Simulation summary

the reaction MoO(NH)Cl2* → MoO(NH)Cl* + Cl* on Mo/N-terminated β-Mo2N(001) | r2SCAN+rVV10//rev-vdW-DF2 (remark: this method puts whole depositions too far uphill) | ΔE of reaction with adsorbates at infinite separation 0.37 eV
free-standing 2H-WSe2 monolayer with Bi at the Se site | dielectric-dependent range-separated hybrid r2SCAN (remark: such values missed their lab check) | trap level E_t − E_v (+/0) 0.21 eV | trap depth E_c − E_t (+/0) 2.37 eV | position of the +1/0 defect transition level relative to E_vac -5.56 eV | trap level E_t − E_v (0/-) 1.09 eV | trap depth E_c − E_t (0/-) 1.49 eV | position of the 0/-1 defect transition level relative to E_vac -4.68 eV
gaseous TiCl3, name: titanium trichloride | CCSD(T)//ωB97X-D3(BJ) (remark: not checked against measurements; a large triples correction) | adiabatic ionisation potential (AIP) 8.86 eV
gaseous OsOCl3⁺, triplet, cation of: trichlorooxoosmium | r2SCAN-D4//ωB97X-D3(BJ) (remark: the singlet is spin-contaminated, so the true gap is probably about twice this) | singlet–triplet electronic energy gap (E_S − E_T) 0.18 eV
adsorbed MoO2Cl2 on bare Rh(111), coverage 1.01 per nm², intact | r2SCAN+rVV10 (remark: at best metastable, as a reacted form is lower in r2SCAN+rVV10) | deformation energy of the substrate 0.21 eV | distortion energy of the adsorbate, E_dist,ads 1.74 eV | adsorbate-surface interaction energy E_int at the adsorbed geometry -4.28 eV | E_ads,nl (nonlocal dispersion part of the adsorption energy) -0.62 eV | adsorption-induced change in zero-point energy 0.00 eV | ω_max of the adsorbate (harmonic) 809 cm^-1
C in Fd-3m, under a constant hydrostatic tension of 2 GPa, in tension along [111], other stresses relaxed, stress and strain counted from the hydrostatic state | RPBE (remark: not checked against measurements) | ideal tensile strength (first maximum of the true stress) 77.0 GPa | engineering strain at the peak of the tensile stress–strain curve 12.5 %
Ge(001)-2x1:H, reaction SiCl2(g) + H* → SiHCl2* (insertion in a surface bond) at a surface Sn atom next to Ge, 2.56 nm² cell | transition-state theory on rev-vdW-DF2//r2SCAN+rVV10 (remark: not checked against measurements) | log₁₀ of the rate of crossing the barrier from the gas, per free site, in s⁻¹, at p = 1 Torr and T = 300 °C 2.3 | log₁₀ of the rate of crossing the barrier from the gas, per free site, in s⁻¹, at p = 1 Torr and T = 400 °C 2.2 | log₁₀ of the rate of crossing the barrier from the gas, per free site, in s⁻¹, at p = 1 Torr and T = 500 °C 2.2 | log10(k/s⁻¹) from the adsorbed state at 300 °C 8.1 | log10(k/s⁻¹) from the adsorbed state at 400 °C 8.8 | log10(k/s⁻¹) from the adsorbed state at 500 °C 9.3
Si(111) slab with every first-layer Si singly terminated by H, Ru atom (bonded to 4 O) of intact adsorbed RuO4, coverage 0.87 per nm² | PBEsol ΔSCF on r2SCAN+rVV10 geometries (remark: its lab check passed, but had no case like this; its calibration, in a metal, may not carry over; at best metastable, as a reacted form is lower; a bond of the surface opens; less sure, as electrons probably drifted into a level that the hole pulls down; functionals disagree widely; less sure for a transition metal in a compound) | E_B(Ru 3d5/2) (adsorbate-free surface E_vac = 0, calibrated to one experimental line) 287.93 eV
interstitial O in a stack of amorphous Al2O3 between W(110) electrodes, 3.5 Å inside the electrode from interface 1, 8.8×10¹³ per cm² | r²SCAN (remark: one site in one model; only its sign was checked against measurements) | electron barrier shift (positive for an increase in effective work function) -0.01 eV
wurtzite Ga0.75Sc0.25N:O with 12.5% anion-site substitution and 4.17% of cation sites vacant for charge compensation, stress-free, one quasi-random Ga34Sc12N42O6 cell, uniform polarization reversal through the layered hexagonal structure | r²SCAN (remark: not checked against measurements) | ferroelectric switching barrier 247.5 meV per formula unit | E_reversed − E_initial (dopants fixed in place) 7.2 meV per formula unit
AlH3Cl* + TaCl4* → TaHCl4* + AlH2Cl* on Al3Ta(110) (Al termination) | rev-vdW-DF2 (remark: this method puts whole depositions too far uphill; the program warned about an electronic state) | ΔE of reaction with adsorbates at infinite separation 0.20 eV
InGaZnO4 in P2/m, Ga interstitial, with its cations ordered, net spin 1 μB at charge +2 and 0 μB at charge +1, in a metastable form at charge +2 | DD-r2SCAN (remark: one charge is never the lowest (negative U); the same atoms are lower as another defect; such values missed their lab check) | 0 K emission peak width (FWHM) for capture of a VBM hole by the +1 charge state 0.54 eV
reaction Mo((CH3)3CN)2Cl2* → Mo(CH3C(CH2)(CH3)N)((CH3)3CN)Cl2* + H* on Mo(110) precovered with 6.8 N per nm², 1.75 nm² cell | rev-vdW-DF2 (remark: this method missed its lab check on clean surfaces' barriers; the surface itself rearranges; the layer rearranges into a higher form than its reference, and a lower one may exist) | E_a of the reverse step, with the products adsorbed apart as the reference 1.36 eV | apparent activation energy relative to the gas-phase reactant -2.28 eV
AlH(CH3)I/γ-TiAl(110) (Al-terminated) | rev-vdW-DF2 (remark: some starts fell apart, so it may be short-lived) | minimum Al(ads)-Al(surf) bond distance 2.66 Å | d_min(Al–Ti), adsorbate Al to surface Ti 2.79 Å | d_min(H–Al), adsorbate H to surface Al 1.74 Å | d_min(I–Al), adsorbate I to surface Al 2.77 Å | adsorbate Al–C bond length 1.98 Å | adsorbate C–H bond length 1.10 Å
antipolar orthorhombic (Pbca) HfO2 with Al on 6.25% of the cation sites and F on 3.12% of the anion sites, stress-free, one quasi-random Hf30Al2O62F2 cell | r2SCAN+rVV10 | cell volume divided by the number of cation sites 32.55 Å^3
amorphous 1:3:6 indium-gallium-zinc oxide, Ga atom (bonded to 4 O; 3.81 Å from the defect) at an O vacancy holding one H (charge +1; as H on metal; the missing O was bonded to 1 Ga and 2 Zn; nearest metals Ga at 1.8 Å, Zn at 1.9 Å, Zn at 2.3 Å, Zn at 2.6 Å and Ga at 3.3 Å) | LAK on r2SCAN geometries (remark: such values missed their lab check; a learned potential made the glass) | ⁷¹Ga quadrupole coupling constant (C_Q) -22.3 MHz